Simulation summary

| crystal | system | theory | remark | energy of reaction with all species adsorbed separately [eV] |
|---|---|---|---|---|
| reaction Ru(C2H4)Cp(CO)2* → RuCp(CO)2* + C2H4* on Ru(10-15) | - | rev-vdW-DF2 | this method puts whole depositions too far uphill | -0.79 |
| reaction N2H4* → 2 NH2* on Mo(110) precovered with 1.1 PhEt per nm² | 1.75 nm² cell, PhEt: ethylbenzene | optB88-vdW//rev-vdW-DF2 | not checked against measurements | -2.76 |